Compound	Symmetry	Case	Theory	Remark	Directionally averaged hole effective mass (harmonic mean) [m_e]
C4H8N2O2Se	P-1	+1% biaxial strain in the (010) plane, other dimensions held	HSE06+D3	doubtful: the cell may not be fully relaxed	4.270